Formula; Symmetry; Case; Theory; Remark; Result
SnGeSi₄N₈; Pm; -; GFN1-xTB (tight binding); -; theoretical E_g^dir 1.948 eV
CdGa4Bi4Se; R3m; at 6 GPa; PET-OMat-S (machine-learned potential); -; atomic volume 29 Å3/atom
In7Te; Fm-3m; -1.5% uniaxial strain along [110]; r²SCAN; doubtful: the k-mesh, or the interpolation on it, may be too coarse; "electronic DOS in a window of about ±0.2 eV centered on the Fermi energy 0.352 states/eV per atom; strain energy 0.420 meV per atom; uniaxial stress (+ tensile, − compressive) -0.458 GPa"
CoAuSn; I4/mmm; -; GGA-PBEsol; -; enthalpy of formation 0.0 eV atom⁻¹
CdZn₅S₆; R3; uniaxially strained by +3% along [11-20]; PET-OMat-S+D3(BJ) (machine-learned potential); -; atomic volume 21 Å3/atom
NbW2Ge2Si4; Fmm2; -1.5% uniaxial strain along [010]; HSE; -; electronic DOS in a window of about ±0.2 eV centered on the Fermi energy 0.238 states/eV per atom
Mo3Zn; Pm-3n; -; HISS; doubtful: the k-mesh, or the interpolation on it, may be too coarse; C44 -75.74 GPa
Nb₄Se₃S₅; Cm; Cm configuration, 58% heteroatomic pairs; HISS; -; electronic DOS in a window of about ±0.4 eV centered on the Fermi energy 0.412 states/eV per atom